InCaCs2Sb2 [Ibam] | r2SCAN+rVV10 | optical absorption per unit volume of a small spherical particle in water between 400 and 700 nm: 11 μm²/μm³ | optical absorption per unit volume of a small spherical particle in water between 700 and 1350 nm: 4.9 μm²/μm³
V5Si2P [I4/mcm] | r²SCAN | optical absorption per unit volume of a small spherical particle in water between 400 and 700 nm: 15 μm²/μm³ | optical absorption per unit volume of a small spherical particle in water between 700 and 1350 nm: 5.6 μm²/μm³
InPt4Ba [F-43m] | r²SCAN | optical absorption per unit volume of a small spherical particle in water between 400 and 700 nm: 12 μm²/μm³ | optical absorption per unit volume of a small spherical particle in water between 700 and 1350 nm: 4.7 μm²/μm³
Ag4PdSc5 [P4/mmm] | r²SCAN | optical absorption per unit volume of a small spherical particle in water between 400 and 700 nm: 28 μm²/μm³ | optical absorption per unit volume of a small spherical particle in water between 700 and 1350 nm: 10 μm²/μm³
Bi4Au2Pd9 [P-3m1] | r²SCAN | optical absorption per unit volume of a small spherical particle in water between 400 and 700 nm: 15 μm²/μm³ | optical absorption per unit volume of a small spherical particle in water between 700 and 1350 nm: 5.5 μm²/μm³
ZnAg5Ba6 [Cmmm] | r²SCAN | optical absorption per unit volume of a small spherical particle in water between 400 and 700 nm: 23 μm²/μm³ | optical absorption per unit volume of a small spherical particle in water between 700 and 1350 nm: 17 μm²/μm³
Pt2YB [P6222] | r²SCAN | optical absorption per unit volume of a small spherical particle in water between 400 and 700 nm: 15 μm²/μm³ | optical absorption per unit volume of a small spherical particle in water between 700 and 1350 nm: 4.7 μm²/μm³
PdRh4Ni [P4/mmm] | r²SCAN | optical absorption per unit volume of a small spherical particle in water between 400 and 700 nm: 8.0 μm²/μm³ | optical absorption per unit volume of a small spherical particle in water between 700 and 1350 nm: 1.8 μm²/μm³